Simulation summary

compound & case & functional & d(Al–N) at the TS (bond formed) [Å] & d(C–In) at the TS (bond formed) [Å] & TS bond length of the Al–C bond that is cleaved [Å] & lower bound on the imaginary mode frequency at the first-order saddle point [cm^-1] \\
\hline
clean (2×2)-reconstructed InN(000$\bar{1}$) with indium adatoms & reaction Al(CH3)3(g) → Al(CH3)2* + CH3* (dissociative adsorption; Al(CH3)2 goes to the N rest atom and CH3 to the In adatom) at an adatom and the nearest rest atom (bare In and bare N), periodic surface cell, 1.30 nm² & r2SCAN+rVV10 & 1.89 & 2.51 & 2.12 & 152 \\